Computed values

At the r2SCAN molecular dynamics level, one impact of a neutral 50 eV Ar atom on Br-terminated Si(100)-(2×1) (one Br per dimer atom) (55° from the surface normal, b = 1.80 Å from Br (2.1 Å above the top) and b = 1.84 Å from Br (2.1 Å above the top), T$_{slab}$ = 0 K, depth below the uppermost host atom, negative above) (remark: one trajectory, not a mean) shows a depth of the projectile at t = 0.8 fs of -5.67 Å, a depth of the projectile at t = 5 fs of -5.30 Å, a depth of the projectile at t = 9.2 fs of -4.93 Å, a depth of the projectile at t = 13.4 fs of -4.56 Å, a depth of the projectile at t = 17.6 fs of -4.18 Å and a depth of the projectile at t = 21.8 fs of -3.81 Å.
According to r2SCAN molecular dynamics, one impact of a neutral 50 eV Ar atom on clean TiN(100) surface (0° incidence (along the surface normal), flight line 0.63 Å from N at the top and 1.49 Å from Ti 0.2 Å beneath the top, slab temperature 0 K, depth = distance below the highest host atom, negative if above) (remark: one trajectory, not a mean) has a depth of the projectile at t = 24.6 fs of -0.47 Å, a depth of the projectile at t = 31.9 fs of 0.06 Å, a depth of the projectile at t = 93 fs of 0.43 Å, a depth of the projectile at t = 149.4 fs of -1.33 Å, a depth of the projectile at t = 174.8 fs of -2.54 Å and a depth of the projectile at t = 204.8 fs of -4.36 Å.
According to r2SCAN molecular dynamics, one impact of a neutral 25 eV Ar atom on α-cristobalite SiO2(101) with 4.9 single silanols per nm², after adding 4.9 HCl per nm² (incident along the normal, aimed at a point 0.1 Å from the highest Si atom, on a line that passes 1.42 Å from Cl 2.3 Å above the top and 0.07 Å from H 0.8 Å above the top, slab at 0 K, depths below the host's highest atom, negative above it) (remark: one trajectory, not a mean) has a depth of the projectile at t = 1.2 fs of -5.68 Å, a depth of the projectile at t = 7.1 fs of -5.03 Å, a depth of the projectile at t = 13 fs of -4.38 Å, a depth of the projectile at t = 19 fs of -3.75 Å, a depth of the projectile at t = 24 fs of -3.28 Å and a depth of the projectile at t = 26.7 fs of -3.05 Å.